Relaxed structures from a DFT study of the aqueous cleavage of the Si-N bond of Si(OH)3-NHSiH3 (a cluster model of silicon nitride) by water (helped by HF); 3 further explicit waters

They can include metastable forms and fragments. Learned potentials proposed many of the starting structures.

The reactants' complex (1 F, 16 H, 1 N, 7 O and 2 Si atoms, singlet), relaxed in B3LYP-D4 in a continuum of water:
27
pbc="F F F"
O -0.034 1.764 -0.033
Si -1.075 0.542 0.027
O -0.827 -0.524 1.222
O -1.451 -0.136 -1.391
N -2.619 1.368 0.571
Si -2.845 1.659 2.387
O 3.138 -0.739 0.661
F 2.274 1.265 -0.756
O 2.215 -0.236 -2.892
O 0.994 -2.346 0.593
O 0.266 -1.988 -2.098
H 0.936 1.588 -0.333
H -0.177 -1.271 1.079
H -0.85 -0.877 -1.726
H -3.426 0.823 0.226
H -1.553 2.172 2.871
H -3.214 0.353 2.954
H -3.929 2.653 2.483
H 3.344 -0.417 1.551
H 1.92 0.302 -3.641
H -2.698 2.27 0.076
H 2.242 0.386 -2.114
H 0.568 -2.285 -1.212
H 1.838 -1.818 0.671
H 1.13 -3.162 1.099
H 0.999 -1.41 -2.432
H 2.833 0.064 0.153
